Simulation summary

monoclinic YSc5AlN7 (Cm) by r²SCAN => a-axis length 13.92 angstrom, b-axis lattice constant 3.186 angstrom, lattice parameter c 7.820 angstrom
Ge5Si11 (P3m1), C substituting for Ge (site 3 of 5), 1 in 20 by r²SCAN => a-axis length 3.856 angstrom, lattice parameter c 25.47 angstrom, mean dopant-site bond length (CN = 4) 2.089 angstrom, volume change per atom -1.810 %
rhombohedral In6TeO12 (R-3), S-on-O substitution (S_O) (2-fold site), 4.17% S doping by r²SCAN => a-axis length 9.673 angstrom, lattice parameter c 9.129 angstrom, average distance from the impurity site to its closest neighbour 2.373 angstrom, volume change per atom 3.189 %
trigonal TaMo3Se6Te2 (P3m1), Cl-on-Se substitution (Cl_Se) (site 1 of 6), substituted fraction x = 1/18 by r2SCAN+rVV10 => a-axis length 3.404 angstrom, lattice parameter c 26.48 angstrom, mean dopant-site bond length (CN = 3) 2.523 angstrom, volume change per atom -0.158 %
orthorhombic Cd2GeAs4 (Pnma), Ga-on-Cd substitution (Ga_Cd), substituted fraction x = 1/8 by r²SCAN => a-axis length 7.279 angstrom, b-axis lattice constant 7.500 angstrom, lattice parameter c 12.62 angstrom, mean dopant-site bond length (CN = 4) 2.571 angstrom, volume change per atom -0.765 %
tetragonal Al2Se2Te (I41md) by r²SCAN => a-axis length 7.323 angstrom, lattice parameter c 10.80 angstrom
monoclinic SnGe7Si4 (Pm), As-on-Si substitution (As_Si) (next to 3 Ge and 1 Si), 12.5% As doping by r²SCAN => a-axis length 7.002 angstrom, b-axis lattice constant 4.017 angstrom, lattice parameter c 9.795 angstrom, mean dopant-site bond length (CN = 4) 2.492 angstrom, volume change per atom 1.174 %
Y2WO6 (P42/mnm), Sr substituting for Y, 1 in 8 by r²SCAN => a-axis length 4.999 angstrom, lattice parameter c 9.990 angstrom, mean dopant-site bond length (CN = 6) 2.415 angstrom, volume change per atom 2.198 %
monoclinic SrNi11AuB6 (Cm) by r²SCAN => a-axis length 7.444 angstrom, b-axis lattice constant 9.745 angstrom, lattice parameter c 6.047 angstrom
Ba3Mg2Al7 (R-3m), Cd substituting for Al (6-fold site), 1 in 28 by r²SCAN => a-axis length 6.026 angstrom, lattice parameter c 28.55 angstrom, mean dopant-site bond length (CN = 6) 3.021 angstrom, volume change per atom 0.616 %
trigonal MgZn3Se3Te (P3m1) by HSE => a-axis length 4.152 angstrom, lattice parameter c 13.62 angstrom
InAl2C (P63/mmc), Zn substituting for In, 1 in 8 by r²SCAN => a-axis length 3.114 angstrom, lattice parameter c 13.90 angstrom, mean dopant-site bond length (CN = 12) 3.050 angstrom, volume change per atom -1.272 %
cubic ZrAu2Al (Fm-3m) by r²SCAN => a-axis length 6.611 angstrom, calculated density 11.78 g/cm^3, average nearest-neighbor distance 2.862 angstrom, shortest interatomic contact 2.862 angstrom
tetragonal Ca2Pd3AuAs4 (P-4m2) by r²SCAN => a-axis length 4.354 angstrom, lattice parameter c 10.33 angstrom
D022 TiAl3, Sb-on-Ti substitution (Sb_Ti), 11.1% Sb doping by r²SCAN => a-axis length 3.880 angstrom, lattice parameter c 8.508 angstrom, mean dopant-site bond length (CN = 12) 2.938 angstrom, volume change per atom 2.300 %
tetragonal ScCu6Si2 (P4/mmm), Hf-on-Sc substitution (Hf_Sc), substituted fraction x = 1/4 by r²SCAN => a-axis length 3.786 angstrom, lattice parameter c 8.224 angstrom, mean dopant-site bond length (CN = 16) 2.998 angstrom, volume change per atom -0.563 %